Calculated properties

## ordered AlP₀.₇₅Sb₀.₂₅ (space group Cm), +3.6% shear deformation between [010] and [001]
WC results
hole effective mass m_h* harmonically averaged over directions: 0.277 mₑ
strain energy: 4.008 meV/atom
shear stress: 1.570 GPa

## ordered GaP₀.₄As₀.₆ (space group I-4m2), [100] axis strained uniaxially by -1%
vdW-DF-C09 results
hole effective mass m_h* harmonically averaged over directions: 0.103 mₑ

## AsB₃O₆ (space group C2), [001] axis strained uniaxially by +2%
GLLB-SC results
remark: doubtful
hole effective mass m_h* harmonically averaged over directions: 3.930 mₑ

## B₂NP (space group R3m)
DFT-PBE results
hole effective mass m_h* harmonically averaged over directions: 0.301 mₑ
Hill shear modulus: 183.0 GPa
Young's modulus E in the Hill approximation: 426.9 GPa
stiffness matrix element C11: 425.3 GPa
stiffness matrix element C12: 99.34 GPa

## lead tin hafnium oxide Pb₂SnHfO₆ (space group P4/mmm)
LAK results
remark: doubtful
hole effective mass m_h* harmonically averaged over directions: 1.562 mₑ

## SnPtS4, sheet
optB88-vdW results
hole effective mass m_h* harmonically averaged over directions: 0.483 mₑ

## hafnium platinum sulfide HfPtS₄ (space group P2/m), -0.8% isotropic strain within the (001) plane
DFT-PBEsol results
hole effective mass m_h* harmonically averaged over directions: 0.567 mₑ

## ZnSnO₃ (zinc tin trioxide) (space group C2/m), 3 GPa
DFT-PBE results
remark: doubtful: the differences between the cells may be largely numerical noise or rounding
hole effective mass m_h* harmonically averaged over directions: 2.977 mₑ

## ordered Si₀.₅Ge₂.₅N₄ (space group Cc)
DFT-PBE results
remark: doubtful
hole effective mass m_h* harmonically averaged over directions: 1.535 mₑ

## potassium magnesium yttrium nitride KMgYN₂ (space group P-4m2), 3 GPa
DFT-PBE results
hole effective mass m_h* harmonically averaged over directions: 2.474 mₑ

## cesium rubidium oxide CsRbO (space group F-43m)
DFT-PBEsol results
hole effective mass m_h* harmonically averaged over directions: 2.331 mₑ
Hill shear modulus: 6.22 GPa
Young's modulus E in the Hill approximation: 17.31 GPa
stiffness matrix element C11: 64.86 GPa
stiffness matrix element C12: 7.25 GPa

## H-lanthanum orthoborate, [001] axis strained uniaxially by -1%
mBJ results
hole effective mass m_h* harmonically averaged over directions: 1.691 mₑ